| Compound | Functional | Remark | Conduction-band offset (PtTe2 minus PtSeS) [eV] |
|---|---|---|---|
| vertical PtTe2/PtSeS heterostructure of monolayers | r2SCAN+rVV10 with HSE06 band edges | unreliable, as it has next to no gap | 0.416 |